Relaxed structures from a DFT study of interstitial Pt at the 90° Shockley partial in Si (Fd-3m)

They can include metastable forms and reference structures, such as a clean host or a free molecule. Learned potentials proposed many of the starting structures, and made any amorphous part.

The defect in the dipole's cell (PtSi576), relaxed in r2SCAN:
577
Lattice="18.8433 -18.9121 -0.0004 21.0148 18.9121 -0.0003 0 0 15.3992" pbc="T T T"
Si 16.456 -12.988 0.048
Si 23.083 -12.989 0.045
Si 18.671 -12.202 0.04
Si 25.255 -12.155 0.036
Si 11.923 -9.862 0.033
Si 14.164 -9.055 0
Si 9.704 -5.789 0.048
Si 30.7 5.761 0.032
Si 26.253 9.057 0.002
Si 28.493 9.854 0.033
Si 15.166 12.172 0.034
Si 21.752 12.213 0.039
Si 17.34 13.003 0.043
Si 23.967 13 0.049
Si 21.01 -16.15 0.103
Si 16.56 -15.347 0.091
Si 7.474 -6.658 0.052
Si 9.694 -3.372 0.069
Si 31.745 -2.825 0.105
Si 5.067 -2.747 0.11
Si 35.364 2.762 0.111
Si 8.647 2.898 0.129
Si 30.804 3.325 0.083
Si 4.342 3.57 0.102
Si 32.937 6.644 0.05
Si 17.242 15.355 0.1
Si 23.87 15.36 0.093
Si 19.419 16.163 0.101
Si 37.952 -0.39 0.192
Si 2.482 0.404 0.195
Si 4.739 -0.391 0.262
Si 35.699 0.411 0.271
Si 9.09 0.62 0.533
Si 31.214 -0.564 0.567
Si 11.359 0.629 1.424
Si 28.976 -0.684 1.607
Si 15.74 -0.396 1.69
Si 24.659 0.409 1.713
Si 26.352 -5.944 1.848
Si 26.394 -3.613 1.818
Si 13.146 -3.474 1.824
Si 19.897 -3.541 1.827
Si 28.606 -2.963 1.835
Si 15.446 -2.742 1.819
Si 22.133 -2.737 1.819
Si 22.399 -0.386 1.763
Si 18.001 0.395 1.753
Si 18.282 2.744 1.813
Si 24.976 2.758 1.823
Si 11.775 2.911 1.784
Si 13.989 3.597 1.802
Si 20.517 3.551 1.827
Si 14.051 5.936 1.841
Si 15.295 -9.836 1.93
Si 21.941 -9.849 1.918
Si 28.519 -9.792 1.864
Si 17.526 -9.053 1.917
Si 24.135 -9.046 1.909
Si 30.735 -6.778 1.86
Si 17.558 -6.69 1.876
Si 24.149 -6.706 1.869
Si 13.083 -5.855 1.879
Si 19.79 -5.9 1.867
Si 27.274 3.519 1.877
Si 20.627 5.91 1.865
Si 27.331 5.888 1.901
Si 16.256 6.705 1.863
Si 22.86 6.702 1.876
Si 9.685 6.803 1.859
Si 16.279 9.049 1.903
Si 22.896 9.065 1.917
Si 11.902 9.816 1.863
Si 25.128 9.85 1.931
Si 18.475 9.855 1.915
Si 17.698 -16.142 2.026
Si 19.894 -15.349 2.02
Si 13.095 -13.012 1.983
Si 19.785 -12.995 1.972
Si 15.321 -12.204 1.967
Si 21.981 -12.201 1.964
Si 10.814 -9.027 1.959
Si 10.826 -6.622 1.96
Si 32.907 -5.956 1.951
Si 6.318 -5.886 1.982
Si 32.842 -3.615 2.009
Si 6.245 -3.514 2.021
Si 34.985 -2.755 2.032
Si 8.466 -2.649 2.03
Si 5.44 2.77 2.038
Si 34.22 3.534 2.04
Si 7.567 3.663 2.041
Si 7.507 5.995 1.968
Si 29.598 6.621 1.954
Si 29.612 9.029 1.956
Si 18.44 12.21 1.96
Si 25.105 12.22 1.968
Si 20.638 13.005 1.969
Si 20.534 15.36 2.017
Si 22.731 16.154 2.026
Si 1.414 -0.398 2.114
Si 39.021 0.411 2.111
Si 32.015 2.676 2.053
Si 34.611 -0.412 2.201
Si 5.808 0.423 2.209
Si 8.086 -0.311 2.391
Si 32.333 0.333 2.378
Si 12.372 -0.304 3.419
Si 28.003 0.315 3.523
Si 25.723 -0.4 3.621
Si 14.665 0.406 3.591
Si 18.81 -2.751 3.749
Si 25.408 -2.745 3.736
Si 12.023 -2.646 3.74
Si 19.073 -0.399 3.687
Si 21.326 0.41 3.693
Si 14.994 2.75 3.718
Si 21.603 2.762 3.749
Si 17.217 3.538 3.741
Si 10.772 3.76 3.734
Si 18.637 -9.841 3.848
Si 25.223 -9.827 3.838
Si 27.419 -9.052 3.794
Si 20.851 -9.049 3.839
Si 14.196 -6.667 3.809
Si 20.879 -6.691 3.798
Si 27.42 -6.734 3.777
Si 29.644 -6.072 3.787
Si 16.45 -5.902 3.796
Si 23.093 -5.889 3.79
Si 29.647 -3.774 3.766
Si 16.548 -3.539 3.75
Si 23.19 -3.533 3.753
Si 28.406 2.657 3.766
Si 23.864 3.551 3.751
Si 17.322 5.894 3.781
Si 23.965 5.915 3.797
Si 10.778 6.066 3.772
Si 12.997 6.743 3.77
Si 19.535 6.7 3.794
Si 26.216 6.694 3.822
Si 13 9.064 3.79
Si 19.57 9.058 3.834
Si 15.194 9.845 3.827
Si 21.784 9.853 3.846
Si 16.573 -15.346 3.95
Si 16.458 -12.987 3.899
Si 23.082 -12.992 3.895
Si 18.672 -12.201 3.891
Si 25.255 -12.159 3.888
Si 11.929 -9.848 3.884
Si 14.168 -9.048 3.85
Si 7.474 -6.656 3.901
Si 9.705 -5.788 3.897
Si 9.694 -3.371 3.918
Si 30.74 3.385 3.918
Si 30.719 5.799 3.896
Si 32.95 6.665 3.902
Si 26.25 9.069 3.857
Si 28.494 9.857 3.88
Si 15.162 12.182 3.87
Si 21.754 12.212 3.887
Si 17.339 13.004 3.889
Si 23.968 13.001 3.898
Si 17.241 15.356 3.945
Si 23.872 15.36 3.941
Si 19.418 16.163 3.949
Si 21.01 -16.151 3.953
Si 31.766 -2.88 3.96
Si 5.068 -2.747 3.958
Si 37.945 -0.393 4.038
Si 2.488 0.405 4.043
Si 35.384 2.76 3.969
Si 8.646 2.899 3.978
Si 4.342 3.568 3.952
Si 4.743 -0.391 4.11
Si 35.685 0.401 4.101
Si 31.326 -0.601 4.367
Si 9.089 0.62 4.382
Si 29.071 -0.619 5.328
Si 11.357 0.63 5.273
Si 15.74 -0.395 5.542
Si 22.398 -0.385 5.614
Si 18.001 0.396 5.606
Si 24.654 0.409 5.561
Si 11.773 2.912 5.633
Si 28.519 -9.799 5.716
Si 30.74 -6.798 5.719
Si 17.556 -6.691 5.726
Si 24.162 -6.693 5.718
Si 13.084 -5.853 5.729
Si 19.789 -5.9 5.719
Si 26.368 -5.925 5.698
Si 26.43 -3.587 5.663
Si 13.146 -3.473 5.674
Si 19.894 -3.541 5.68
Si 28.647 -2.903 5.656
Si 15.447 -2.741 5.669
Si 22.128 -2.735 5.673
Si 18.28 2.745 5.664
Si 24.969 2.754 5.67
Si 27.273 3.491 5.687
Si 13.987 3.598 5.65
Si 20.516 3.552 5.677
Si 14.05 5.937 5.691
Si 20.626 5.911 5.716
Si 27.334 5.872 5.735
Si 16.256 6.703 5.708
Si 22.858 6.704 5.726
Si 9.685 6.798 5.711
Si 16.28 9.046 5.744
Si 11.905 9.801 5.719
Si 13.094 -13.016 5.832
Si 19.788 -12.992 5.822
Si 15.32 -12.208 5.818
Si 21.985 -12.197 5.814
Si 15.294 -9.837 5.78
Si 21.946 -9.843 5.768
Si 17.525 -9.054 5.768
Si 10.813 -9.023 5.809
Si 24.142 -9.037 5.758
Si 10.826 -6.619 5.811
Si 32.916 -5.982 5.806
Si 6.317 -5.884 5.831
Si 7.507 5.992 5.819
Si 29.594 6.634 5.806
Si 29.608 9.038 5.808
Si 22.894 9.067 5.767
Si 18.476 9.854 5.763
Si 25.124 9.857 5.783
Si 18.442 12.208 5.806
Si 25.103 12.225 5.82
Si 20.639 13.004 5.817
Si 17.709 -16.14 5.879
Si 19.902 -15.347 5.873
Si 32.855 -3.649 5.867
Si 6.244 -3.512 5.87
Si 34.986 -2.759 5.88
Si 8.465 -2.648 5.88
Si 31.965 2.659 5.873
Si 5.44 2.769 5.888
Si 34.188 3.524 5.87
Si 7.568 3.661 5.891
Si 20.538 15.359 5.863
Si 22.735 16.153 5.873
Si 1.417 -0.399 5.958
Si 39.027 0.411 5.951
Si 34.624 -0.412 6.051
Si 5.807 0.422 6.061
Si 8.086 -0.31 6.242
Si 32.341 0.318 6.218
Si 12.369 -0.303 7.269
Si 28.047 0.318 7.296
Si 25.752 -0.393 7.45
Si 14.662 0.407 7.439
Si 19.076 -0.398 7.539
Si 21.331 0.411 7.545
Si 27.421 -9.049 7.644
Si 20.884 -6.688 7.647
Si 27.424 -6.73 7.626
Si 29.644 -6.056 7.629
Si 16.45 -5.901 7.646
Si 23.098 -5.884 7.638
Si 29.65 -3.753 7.601
Si 16.548 -3.538 7.601
Si 23.202 -3.528 7.599
Si 18.809 -2.75 7.601
Si 25.424 -2.737 7.578
Si 12.022 -2.645 7.59
Si 28.397 2.662 7.601
Si 14.992 2.751 7.567
Si 21.603 2.762 7.597
Si 17.212 3.543 7.59
Si 23.865 3.552 7.599
Si 10.772 3.758 7.585
Si 17.318 5.9 7.632
Si 23.966 5.915 7.645
Si 10.778 6.063 7.624
Si 12.997 6.738 7.624
Si 19.533 6.702 7.644
Si 13.002 9.057 7.646
Si 16.46 -12.987 7.748
Si 23.084 -12.991 7.745
Si 18.674 -12.199 7.74
Si 25.255 -12.157 7.737
Si 11.929 -9.847 7.733
Si 18.639 -9.84 7.698
Si 25.225 -9.824 7.688
Si 14.168 -9.047 7.7
Si 20.853 -9.047 7.688
Si 14.196 -6.666 7.659
Si 9.704 -5.786 7.747
Si 30.717 5.801 7.741
Si 26.219 6.685 7.661
Si 32.95 6.666 7.75
Si 19.567 9.06 7.685
Si 26.251 9.064 7.701
Si 15.202 9.823 7.675
Si 21.782 9.854 7.696
Si 28.49 9.865 7.729
Si 15.178 12.152 7.714
Si 21.751 12.214 7.738
Si 17.346 12.998 7.737
Si 21.014 -16.151 7.805
Si 16.563 -15.346 7.792
Si 7.472 -6.65 7.751
Si 9.694 -3.37 7.768
Si 31.78 -2.893 7.807
Si 5.067 -2.748 7.81
Si 35.368 2.76 7.805
Si 8.647 2.897 7.829
Si 30.731 3.385 7.754
Si 4.345 3.569 7.804
Si 23.966 13.002 7.75
Si 17.252 15.35 7.788
Si 23.869 15.361 7.794
Si 19.426 16.161 7.794
Si 37.964 -0.392 7.88
Si 2.483 0.403 7.893
Si 35.716 0.405 7.938
Si 4.74 -0.392 7.962
Si 31.332 -0.613 8.19
Si 9.089 0.619 8.234
Si 29.071 -0.607 9.139
Si 11.358 0.629 9.125
Si 15.735 -0.395 9.389
Si 24.687 0.409 9.403
Si 26.372 -5.919 9.546
Si 26.44 -3.579 9.508
Si 13.144 -3.473 9.524
Si 19.9 -3.539 9.528
Si 28.657 -2.891 9.501
Si 15.444 -2.74 9.518
Si 22.138 -2.732 9.52
Si 22.42 -0.383 9.459
Si 17.995 0.397 9.452
Si 18.276 2.747 9.511
Si 24.969 2.756 9.517
Si 11.775 2.91 9.485
Si 27.268 3.494 9.528
Si 13.989 3.596 9.503
Si 20.51 3.553 9.521
Si 14.051 5.934 9.544
Si 15.295 -9.836 9.629
Si 21.948 -9.841 9.618
Si 28.52 -9.797 9.566
Si 17.527 -9.052 9.618
Si 24.144 -9.034 9.608
Si 30.737 -6.783 9.566
Si 17.559 -6.69 9.576
Si 24.166 -6.689 9.567
Si 32.93 -6.013 9.642
Si 13.082 -5.853 9.579
Si 19.792 -5.898 9.568
Si 20.624 5.912 9.564
Si 27.332 5.872 9.579
Si 29.589 6.644 9.647
Si 16.256 6.705 9.565
Si 22.857 6.705 9.574
Si 9.685 6.799 9.561
Si 16.279 9.05 9.605
Si 22.894 9.067 9.616
Si 11.902 9.812 9.568
Si 18.475 9.855 9.616
Si 25.126 9.85 9.631
Si 17.702 -16.141 9.723
Si 19.898 -15.347 9.719
Si 13.095 -13.013 9.679
Si 19.788 -12.991 9.672
Si 15.321 -12.207 9.666
Si 21.985 -12.196 9.664
Si 10.813 -9.023 9.658
Si 10.825 -6.619 9.66
Si 6.316 -5.886 9.683
Si 32.889 -3.694 9.686
Si 6.244 -3.514 9.722
Si 35.001 -2.766 9.72
Si 8.465 -2.649 9.73
Si 31.965 2.666 9.703
Si 5.441 2.769 9.739
Si 34.188 3.527 9.715
Si 7.568 3.662 9.742
Si 7.507 5.993 9.669
Si 29.605 9.043 9.653
Si 18.44 12.209 9.66
Si 25.104 12.221 9.669
Si 20.638 13.004 9.67
Si 20.533 15.359 9.717
Si 22.731 16.153 9.727
Si 1.414 -0.399 9.813
Si 39.021 0.41 9.807
Si 34.656 -0.415 9.875
Si 5.806 0.422 9.911
Si 32.396 0.326 9.994
Si 8.085 -0.311 10.093
Si 12.371 -0.305 11.12
Si 28.08 0.331 11.137
Si 25.777 -0.392 11.301
Si 14.664 0.406 11.291
Si 16.547 -3.539 11.448
Si 23.208 -3.525 11.447
Si 18.807 -2.75 11.446
Si 25.432 -2.732 11.424
Si 12.022 -2.647 11.441
Si 19.072 -0.399 11.381
Si 21.324 0.41 11.38
Si 14.995 2.749 11.419
Si 28.396 2.672 11.441
Si 21.592 2.761 11.441
Si 17.216 3.54 11.443
Si 23.848 3.552 11.438
Si 10.773 3.759 11.435
Si 18.639 -9.84 11.548
Si 25.227 -9.821 11.537
Si 14.168 -9.047 11.549
Si 20.854 -9.045 11.538
Si 27.423 -9.046 11.493
Si 14.196 -6.667 11.508
Si 20.886 -6.687 11.497
Si 27.428 -6.726 11.474
Si 29.642 -6.036 11.48
Si 16.449 -5.901 11.494
Si 23.101 -5.881 11.487
Si 29.658 -3.728 11.457
Si 17.321 5.897 11.484
Si 23.962 5.914 11.492
Si 10.778 6.064 11.474
Si 12.997 6.743 11.473
Si 19.535 6.701 11.495
Si 26.218 6.677 11.51
Si 13 9.063 11.494
Si 19.569 9.059 11.536
Si 15.197 9.839 11.536
Si 21.783 9.853 11.547
Si 16.564 -15.347 11.639
Si 16.457 -12.988 11.598
Si 23.084 -12.99 11.595
Si 18.672 -12.2 11.59
Si 25.256 -12.155 11.587
Si 11.93 -9.847 11.582
Si 7.473 -6.657 11.603
Si 9.703 -5.789 11.598
Si 9.693 -3.373 11.619
Si 31.827 -2.958 11.614
Si 30.727 3.414 11.575
Si 30.715 5.817 11.574
Si 32.951 6.667 11.597
Si 26.251 9.058 11.552
Si 28.492 9.855 11.583
Si 15.166 12.173 11.585
Si 21.752 12.213 11.589
Si 17.341 13.002 11.592
Si 23.967 13 11.6
Si 17.241 15.355 11.647
Si 23.87 15.359 11.644
Si 21.01 -16.15 11.653
Si 5.066 -2.747 11.66
Si 37.951 -0.394 11.739
Si 2.483 0.405 11.745
Si 35.37 2.756 11.65
Si 8.648 2.898 11.679
Si 4.343 3.57 11.652
Si 19.418 16.162 11.651
Si 4.74 -0.392 11.812
Si 35.692 0.399 11.798
Si 31.45 -0.684 11.909
Si 9.089 0.619 12.083
Si 29.268 -0.549 12.911
Si 11.358 0.629 12.974
Si 15.74 -0.396 13.24
Si 24.65 0.414 13.217
Si 22.396 -0.386 13.298
Si 18.002 0.395 13.302
Si 11.775 2.911 13.334
Si 28.52 -9.795 13.415
Si 30.734 -6.778 13.414
Si 17.556 -6.692 13.424
Si 24.177 -6.677 13.416
Si 13.082 -5.856 13.429
Si 19.788 -5.901 13.415
Si 26.387 -5.897 13.392
Si 13.146 -3.475 13.374
Si 19.894 -3.542 13.374
Si 26.473 -3.549 13.35
Si 28.689 -2.808 13.358
Si 15.446 -2.742 13.368
Si 22.129 -2.737 13.363
Si 18.282 2.745 13.364
Si 24.941 2.757 13.355
Si 27.23 3.475 13.363
Si 13.989 3.597 13.352
Si 20.517 3.551 13.376
Si 14.051 5.936 13.392
Si 20.627 5.91 13.416
Si 27.325 5.856 13.431
Si 16.256 6.705 13.414
Si 22.86 6.702 13.425
Si 9.685 6.801 13.41
Si 11.902 9.816 13.416
Si 13.089 -13.021 13.529
Si 19.789 -12.989 13.521
Si 15.317 -12.21 13.516
Si 21.987 -12.192 13.513
Si 15.292 -9.839 13.478
Si 21.952 -9.836 13.467
Si 17.524 -9.055 13.467
Si 10.811 -9.032 13.509
Si 24.149 -9.025 13.456
Si 10.824 -6.625 13.511
Si 32.913 -5.972 13.519
Si 6.317 -5.887 13.533
Si 31.966 2.676 13.486
Si 7.508 5.994 13.518
Si 29.587 6.615 13.499
Si 16.279 9.049 13.455
Si 29.606 9.025 13.509
Si 22.895 9.065 13.467
Si 25.127 9.849 13.481
Si 18.475 9.855 13.466
Si 18.439 12.21 13.511
Si 25.105 12.219 13.519
Si 20.637 13.004 13.52
Si 17.7 -16.139 13.574
Si 19.897 -15.346 13.569
Si 32.848 -3.639 13.585
Si 6.244 -3.514 13.572
Si 34.986 -2.759 13.586
Si 8.464 -2.649 13.58
Si 5.44 2.77 13.588
Si 34.197 3.52 13.56
Si 7.568 3.662 13.591
Si 20.534 15.36 13.568
Si 22.731 16.154 13.576
Si 1.412 -0.398 13.662
Si 39.019 0.412 13.658
Si 34.654 -0.41 13.769
Si 32.36 0.307 13.786
Si 5.806 0.423 13.761
Si 8.086 -0.311 13.942
Pt 30.037 1.057 14.571
Si 12.371 -0.305 14.969
Si 25.643 -0.437 15.131
Si 14.665 0.406 15.14
Si 19.078 -0.401 15.234
Si 21.333 0.409 15.237
Si 27.421 -9.043 15.341
Si 20.877 -6.695 15.345
Si 27.423 -6.722 15.323
Si 29.64 -6.036 15.325
Si 16.448 -5.904 15.345
Si 23.09 -5.897 15.335
Si 29.634 -3.727 15.305
Si 16.548 -3.541 15.299
Si 23.184 -3.546 15.292
Si 18.809 -2.752 15.297
Si 25.405 -2.776 15.268
Si 12.023 -2.647 15.29
Si 27.853 0.334 15.275
Si 14.994 2.749 15.268
Si 28.278 2.67 15.316
Si 21.605 2.76 15.299
Si 17.216 3.54 15.292
Si 23.866 3.55 15.303
Si 10.773 3.76 15.284
Si 17.321 5.897 15.333
Si 23.967 5.912 15.346
Si 10.778 6.065 15.323
Si 12.997 6.743 15.321
Si 19.536 6.701 15.345
Si 13 9.063 15.341
Si 18.636 -9.843 15.396
Si 25.225 -9.821 15.386
Si 20.849 -9.052 15.387
Si 14.193 -6.672 15.358
Si 26.222 6.676 15.364
Si 19.569 9.059 15.385
Si 15.196 9.838 15.384
Si 21.784 9.853 15.396
